PET-MAD-S 1.6 (machine-learned potential) run on monoclinic Zr₂PbMgS₆ [Pm], neutral point defect Pbᵢ, 30-atom cell, from the pure elements finished: E_form = 0.22 eV
r2SCAN+D3(BJ) run on rhombohedral AgP₂BiSe₆ [R3̄], 2D sheet, 4 layers finished: IP = 5.73 eV
rev-vdW-DF2 run on monoclinic ordered HfS₁.₂₅Se₀.₇₅ [Cm] finished: computed E_gap = 0.63 eV
GGA-PBEsol run on (101̄0)-oriented rhombohedral CdLi surface [R3̄m], 4.3 Å film (remark: doubtful) finished: density of states within about 0.2 eV of the Fermi energy = 0.503 states/eV per atom
GGA-PBEsol run on In₂Cd, thin film exposing the (001) face, about 8 Å thick ({111} on the underlying cubic axes), with Sn for the outermost In finished: computed E_gap = 0.00 eV
GGA-PBE run on monoclinic ordered Ge₀.₅Sn₀.₅Si₂N₄ [Pm] finished: ΔEf = -0.56 eV atom⁻¹
r²SCAN run on (112̄0)-oriented rhombohedral TaAlCSi surface [R3m], 7.6 Å film finished: work function φ = 4.11 eV
PET-MAD-S 1.6 (machine-learned potential) run on Ti3CN2 [Cmmm] finished: average volume per atom = 9.8 Å³/atom